Calculated properties

| compound | space group | system | method | remark | result |
|---|---|---|---|---|---|
| gaseous Ni(CO)2(SMe2) | - | name: dicarbonyl(dimethyl sulfide)nickel | r2SCAN-D4//ωB97X-D3(BJ) | not checked against measurements; the double hybrid and the other functionals disagree | ionisation energy (vertical) 7.71 eV; adiabatic ionization potential 7.40 eV |
| complexation reaction [WO<sub>4</sub>]²⁻ + C<sub>4</sub>H<sub>6</sub>O<sub>6</sub> = [WO<sub>2</sub>(C<sub>4</sub>H<sub>3</sub>O<sub>6</sub>)(OH)(H<sub>2</sub>O)]²⁻ in water | - | ligand, in any protonation state: L-tartrate | ωB97M-V/SMD//B3LYP-D4 with 12 explicit outer waters plus a DLPNO-CCSD(T) correction found without them | not checked against measurements, and ωB97M-V/SMD's mean absolute error on binding constants is 1.8 log units | log_10 K (25 °C) 7.8 |
| Sc-rich antiphase boundary on (1 0 0) with displacement vector 1/2[1 -1 0] in L12 Al3Sc | - | - | LAK + Landauer transport | the same calculation in r2SCAN missed its lab check on pure metals' clean boundaries | resistance–area product (RA) 2.56 fΩ m²; average probability of electron reflection 59.7 %; ballistic Landauer conductance per unit area 0.2336 ×10¹⁵ S/m² |
| thermal ALD of CuAl2 on Al-terminated θ-CuAl2(001) from [CuI]3, then Al(CH3CH(CH2)CH3)3 | - | doses: 10 Pa for 2 s then 100 Pa for 10 s, with 5 s purges | a mean-field microkinetic model on rev-vdW-DF2 (worse than guessing on published processes) | this model missed its lab check; growth from the precursor alone may be false; saturation is unsure, as dense layers rebuild the surface; unlimited, CVD-like growth from an endless supply of gas, off the film's composition; the amount may depend on the film's assumed reach; the co-reactant alone keeps depositing its own metal; growth may be false, as a reactant would probably just condense | net Al growth per cycle at 100 °C 3500 atoms/nm²; net Cu growth per cycle at 100 °C 85 atoms/nm² |
| pristine monoclinic HfO<sub>2</sub>(-111) | - | surface Hf atom (bonded to 6 O, and to F of the adsorbate; 0.8 Å below the adsorbate-free surface's top heavy atom) beside the adsorbed product of the step MoF6 → MoF5* + F*, surface coverage 0.76 nm⁻² | PBEsol ΔSCF on r2SCAN+rVV10 geometries | its lab check passed, but had no case like this; the product may have lower forms; less sure for a transition metal in a compound | Hf 4f7/2 BE shift from the substrate signal 0.15 eV |
| intermediate in the aqueous cleavage of the Ge-Si bond of GeF3-SiH3 (a cluster model of SiGe) by water | - | 3 further explicit waters, in pure water, associative path; at this point: adduct | B3LYP-D4/C-PCM | - | distance between the central Ge and the leaving Si 2.396 angstrom; Ge-O bond length (entering group) 2.088 angstrom; angle between the newly formed bond and the leaving-group bond 93 ° |
| tantalum (Ta) | Im-3m, No. 229 | uniaxial tension along [100] superimposed on a constant hydrostatic tensile stress of 2 GPa, other stress components relaxed, stress and strain relative to the hydrostatic state | DFT-r2SCAN | - | deformation enthalpy at 15% elongation 127.9 meV atom⁻¹; deformation enthalpy at 16.4% elongation 146.8 meV atom⁻¹; deformation enthalpy at 17.5% elongation 161.5 meV atom⁻¹; deformation enthalpy at 18.1% elongation 169.5 meV atom⁻¹; deformation enthalpy at 18.8% elongation 177.4 meV atom⁻¹; deformation enthalpy at 20% elongation 192.2 meV atom⁻¹ |
| diamond cubic Si | Fd-3m | Au on Si's site next to Te on Si's site, net spin 1 μB at charge 0 and 0 μB at charge -1 | HISS | such barriers missed their lab check, and real ones can be far lower | electron capture barrier E<sub>b</sub> (classical, CCD, initial charge state q = 0) 0.05 eV; nonradiative electron capture barrier in the Marcus approximation, charge state 0 before capture 0.03 eV; Marcus activation energy for hole capture by the defect in charge state -1 1.45 eV |
| amorphous indium gallium zinc oxide with an atomic ratio of In:Ga:Zn = 2:1:1 | - | In atom (with a share of the trapped electrons; neighbours O at 2.17, 2.18 and 2.44 Å; H at 2.10 Å; nearest metal In at 3.03 Å; 1.89 Å from the defect) at an O vacancy holding one H (charge -1; as H on metal; the missing O was bonded to 2 In and 1 Ga; nearest metals In at 1.9 Å, Ga at 2.1 Å, In at 2.3 Å, Zn at 2.7 Å and Zn at 3.2 Å) | LAK on r2SCAN geometries | such values missed their lab check, which had only other elements; a learned potential made the glass; it may ionize in a larger cell; metals trap two of the electrons, and in HSE06 such forms are almost never as stable as charge +1; the sign means little, as η is near 1 | C_Q (e²qQ/h) of ¹¹⁵In -263 MHz; electric field gradient asymmetry parameter 0.94 |
| EtSH adsorbed on β-Si3N4(0001) with 6.0 F and 6.0 NH per nm² | - | 0.67 intact molecules per nm² | ωB97M-V//r2SCAN+rVV10 | not checked against measurements | E<sub>ad</sub> (negative values indicate attraction to the surface) -0.48 eV |
| germanium (Ge) | Fd-3m, No. 227 | periodically ordered alloy containing 1 Sn_Ge per 8 Ge lattice sites, charge-neutral Ge<sub>7</sub>Sn cell with P-43m symmetry, under [111] uniaxial tensile stress, remaining stresses zero | DFT-r2SCAN | - | length of the most stretched Ge–Ge bond at 0% tensile strain 2.484 angstrom; length of the most stretched Ge–Ge bond at 1% tensile strain 2.500 angstrom; length of the most stretched Ge–Ge bond at 2.5% tensile strain 2.525 angstrom; length of the most stretched Ge–Ge bond at 5% tensile strain 2.570 angstrom; length of the most stretched Ge–Ge bond at 7.5% tensile strain 2.622 angstrom; length of the most stretched Ge–Ge bond at 10% tensile strain 2.679 angstrom |
| SiO<sub>2</sub>(101) surface in the α-cristobalite phase with a silanol number of 4.9 OH/nm² (single silanols) | - | etch step (*O)2HfF2 + H2O(g) → (*O)HfF2(OH) + *OH (H2O breaking the Hf-O back bond; once the site has reacted with 1 HF; Hf in place of the reacting Si atom; the site also has a dative bond to *OH), 1.63 nm² surface cell | r2SCAN+rVV10 | - | vacuum-aligned HOMO level of the starting slab -8.31 eV; E<sub>LUMO</sub> (slab, before reaction, vs. vacuum) -1.82 eV; change in outward dipole moment per cell from the initial surface to the adsorbed products 0.41 e Å |
| amorphous indium gallium zinc oxide with an atomic ratio of In:Ga:Zn = 1:1:2 | - | O atom (bonded to 1 In, 1 Ga and 2 Zn at 1.91 to 2.21 Å), quenched structure 1, no defects | LAK on r2SCAN geometries | such values missed their lab check; a learned potential made the glass; the sign means little, as η is near 1 | C_Q(¹⁷O) -1.91 MHz |
| the gas-phase ligand exchange SnCl4 + Al(CH3)3 → Sn(CH3)Cl3 + Al(CH3)2Cl | - | - | transition-state theory with Eckart tunneling on PW6B95-D3(BJ)//ωB97X-D3(BJ) | not checked against measurements; overstated, as the saddle lies below the reactants | common logarithm of the high-pressure limiting rate coefficient in cm³ molecule⁻¹ s⁻¹ at 100 °C -13.9; common logarithm of the high-pressure limiting rate coefficient in cm³ molecule⁻¹ s⁻¹ at 200 °C -14.0; common logarithm of the high-pressure limiting rate coefficient in cm³ molecule⁻¹ s⁻¹ at 300 °C -14.1; common logarithm of the high-pressure limiting rate coefficient in cm³ molecule⁻¹ s⁻¹ at 400 °C -14.1 |
| hydrogenated amorphous silicon carbide (SiC:H) with 42% H (modelled as Si40C44H60) | - | one Kr atom, at one cell's lowest site, centred 2.23 Å from the nearest atom of the undisturbed glass, closest contact Kr to H 2.48 Å | r2SCAN+rVV10 | not checked against measurements; the glass is a bond-switching model | insertion energy (from the gas phase, negative when bound) 0.20 eV; solution-energy zero-point correction ΔE<sub>ZPE</sub> 0.02 eV |
| amorphous indium gallium zinc oxide with an atomic ratio of In:Ga:Zn = 4:1:1 | - | In atom (bonded to 6 O; 2.66 Å from the defect) at interstitial H (charge +1; as a hydroxyl; nearest metals In at 2.7 Å, In at 2.7 Å, In at 2.8 Å, In at 3.0 Å and In at 3.1 Å) | DFT-r2SCAN | such values missed their lab check, which had only other elements; a learned potential made the glass; the structure isn't a minimum in HSE06; includes a lasting rearrangement of the glass | C_Q (e²qQ/h) of ¹¹⁵In 146 MHz; electric field gradient asymmetry parameter 0.69 |